DFT results

Q: What does DFT (r2SCAN) give for SnZnHg2S4 (P-42m) (remark: doubtful: the cell and its end members may not have kept one structure)?
A: The energy relative to the composition-weighted average of SnHg3S4 and SnZn3S4 in their P-43m forms is -6.003 meV atom⁻¹.